Computed values

| Formula | Space group | System | Method | Ionization energy [eV] |
|---|---|---|---|---|
| magnesium zinc oxide (MgZn3O4) | Cm | (010) slab, 4.9 Å slab | r2SCAN meta-GGA | 5.99 |